Simulation summary

The reaction Si-O + H2S → Si-SH + H-O of one molecule with one Si-O bond in amorphous organosilicate dielectric (SiCOH) averaging 0.33 methyl groups per silicon atom (simulated as Si₃₀C₁₀O₅₅H₃₀) (at one 1.62 Å bond picked as typical, with the attacked Si bonded to 4 O, and the leaving O to 2 Si at an angle of 136° to the bond) was studied in transition-state theory on r2SCAN+rVV10 (remark: not checked against measurements; the glass is a bond-switching model; the highest of 2 saddles; rough, as the saddle's unstable mode wasn't resolved; no tunnelling or back reaction), where its log₁₀(k0/s⁻¹) at 25 °C, with the zero-point term absorbed into the prefactor k0 equals 10.2, its log10 of the rate constant in s⁻¹ from the pre-reaction complex at 400 °C equals -6.5, its log10 per-bond rate (s⁻¹, equilibrated with 1 bar of gas, 400 °C) equals -10.5, its log₁₀(k0/s⁻¹) at 400 °C, with the zero-point term absorbed into the prefactor k0 equals 10.6, its log10 of the rate constant in s⁻¹ from the pre-reaction complex at 900 °C equals 0.9 and its log10 per-bond rate (s⁻¹, equilibrated with 1 bar of gas, 900 °C) equals -4.0.
The reaction Ge-Se + H2S → Ge-SH + H-Se of one molecule with one Ge-Se bond in GeSe₂ glass (at one 2.39 Å bond picked as typical, with the attacked Ge bonded to 4 Se, and the leaving Se to 1 Se and 1 Ge at an angle of 102° to the bond) was studied in transition-state theory on r2SCAN+rVV10 (remark: not checked against measurements; a learned potential made the glass; the highest of 3 saddles; no tunnelling or back reaction), where its log₁₀(k0/s⁻¹) at 25 °C, with the zero-point term absorbed into the prefactor k0 equals 13.4, its log10 of the rate constant in s⁻¹ from the pre-reaction complex at 400 °C equals 8.0, its log₁₀(k0/s⁻¹) at 400 °C, with the zero-point term absorbed into the prefactor k0 equals 12.9, its log10 of the rate constant in s⁻¹ from the pre-reaction complex at 900 °C equals 9.9 and its log₁₀(k0/s⁻¹) at 900 °C, with the zero-point term absorbed into the prefactor k0 equals 12.7.
The reaction B-N + HCl → B-Cl + H-N of one molecule with one B-N bond in amorphous sp²-BN (at one 1.44 Å bond picked as typical, with the attacked B bonded to 3 N, and the leaving N to 3 B at angles of 110° and 119° to the bond) was studied in transition-state theory on r2SCAN+rVV10 (remark: not checked against measurements; the glass is a bond-switching model; the highest of 2 saddles; a higher saddle may lie on the way; no tunnelling or back reaction), where its log₁₀(k0/s⁻¹) at 25 °C, with the zero-point term absorbed into the prefactor k0 equals 13.5, its log10 of the rate constant in s⁻¹ from the pre-reaction complex at 400 °C equals -0.8, its log10 per-bond rate (s⁻¹, equilibrated with 1 bar of gas, 400 °C) equals -10.9, its log₁₀(k0/s⁻¹) at 400 °C, with the zero-point term absorbed into the prefactor k0 equals 12.9, its log10 of the rate constant in s⁻¹ from the pre-reaction complex at 900 °C equals 4.9 and its log10 per-bond rate (s⁻¹, equilibrated with 1 bar of gas, 900 °C) equals -3.9.
Within transition-state theory on r2SCAN+rVV10, the reaction P-O + HBr → P-Br + H-O of one molecule with one P-O bond in phosphosilicate glass with one P to eight Si (modelled as Si32P4O74) (at one 1.58 Å bond picked for a low transition state and for a low product, with the attacked P bonded to 4 O, and the leaving O to 1 P and 1 Si at an angle of 143° to the bond) (remark: not checked against measurements; the glass is a bond-switching model; other bonds change too; the highest of 2 saddles; a higher saddle may lie on the way; no tunnelling or back reaction) is found to have a log₁₀(k0/s⁻¹) at 25 °C, with the zero-point term absorbed into the prefactor k0 of 11.7, a log10 of the rate constant in s⁻¹ from the pre-reaction complex at 400 °C of 3.3, a log₁₀(k0/s⁻¹) at 400 °C, with the zero-point term absorbed into the prefactor k0 of 12.3, a log10 of the rate constant in s⁻¹ from the pre-reaction complex at 900 °C of 7.4 and a log₁₀(k0/s⁻¹) at 900 °C, with the zero-point term absorbed into the prefactor k0 of 12.5.
The reaction Zr-O + H2 → Zr-H + H-O of one molecule with one Zr-O bond in Zr₂Al₂O₇ glass (at one 2.16 Å bond picked as typical, with the attacked Zr bonded to 6 O, and the leaving O to 1 Al and 2 Zr at angles of 117° and 125° to the bond) was studied in transition-state theory on r2SCAN+rVV10 (remark: not checked against measurements; a learned potential made the glass; other bonds change too; the attacked bond doesn't fully break; no tunnelling or back reaction), where its log₁₀(k0/s⁻¹) at 25 °C, with the zero-point term absorbed into the prefactor k0 equals 12.8, its log₁₀(k0/s⁻¹) at 400 °C, with the zero-point term absorbed into the prefactor k0 equals 12.6 and its log₁₀(k0/s⁻¹) at 900 °C, with the zero-point term absorbed into the prefactor k0 equals 12.4.
The reaction Si-O + CH3OH → Si-OCH3 + H-O of one molecule with one Si-O bond in a-SiO₂ with OH:Si = 1:6 (Si₃₆O₇₅H₆ cell) (at one 1.63 Å bond picked for a low transition state, with the attacked Si bonded to 4 O, and the leaving O to 2 Si at an angle of 136° to the bond) was studied in transition-state theory on r2SCAN+rVV10 (remark: not checked against measurements; the glass is a bond-switching model; other bonds change too; no tunnelling or back reaction), where its log₁₀(k0/s⁻¹) at 25 °C, with the zero-point term absorbed into the prefactor k0 equals 14.9, its log10 of the rate constant in s⁻¹ from the pre-reaction complex at 400 °C equals 9.0, its log10 per-bond rate (s⁻¹, equilibrated with 1 bar of gas, 400 °C) equals 1.4, its log₁₀(k0/s⁻¹) at 400 °C, with the zero-point term absorbed into the prefactor k0 equals 13.9, its log10 of the rate constant in s⁻¹ from the pre-reaction complex at 900 °C equals 10.7 and its log10 per-bond rate (s⁻¹, equilibrated with 1 bar of gas, 900 °C) equals 2.8.
Within transition-state theory on r2SCAN+rVV10, the reaction As-Se + HCl → As-Cl + H-Se of one molecule with one As-Se bond in As₂Se₃ glass (at one 2.4 Å bond picked as typical, with the attacked As bonded to 3 Se, and the leaving Se to 1 Se and 1 As at an angle of 97° to the bond) (remark: not checked against measurements; a learned potential made the glass; other bonds change too; the highest of 2 saddles; no tunnelling or back reaction) is found to have a log₁₀(k0/s⁻¹) at 25 °C, with the zero-point term absorbed into the prefactor k0 of 12.8, a log10 of the rate constant in s⁻¹ from the pre-reaction complex at 400 °C of 3.2, a log₁₀(k0/s⁻¹) at 400 °C, with the zero-point term absorbed into the prefactor k0 of 12.9, a log10 of the rate constant in s⁻¹ from the pre-reaction complex at 900 °C of 7.3 and a log₁₀(k0/s⁻¹) at 900 °C, with the zero-point term absorbed into the prefactor k0 of 12.9.
Within transition-state theory on r2SCAN+rVV10, the reaction P-O + CH3OH → P-OCH3 + H-O of one molecule with one P-O bond in BPSG (Si₂₈B₆P₄O₇₅ model, Si:B:P = 14:3:2) (at one 1.57 Å bond picked as typical, with the attacked P bonded to 4 O, and the leaving O to 1 P and 1 Si at an angle of 163° to the bond) (remark: not checked against measurements; the glass is a bond-switching model; other bonds change too; the highest of 2 saddles; the H passes by way of another atom; rough, as the saddle's unstable mode wasn't resolved; a higher saddle may lie on the way; no tunnelling or back reaction) is found to have a log₁₀(k0/s⁻¹) at 25 °C, with the zero-point term absorbed into the prefactor k0 of 11.4, a log₁₀(k0/s⁻¹) at 400 °C, with the zero-point term absorbed into the prefactor k0 of 11.2 and a log₁₀(k0/s⁻¹) at 900 °C, with the zero-point term absorbed into the prefactor k0 of 11.1.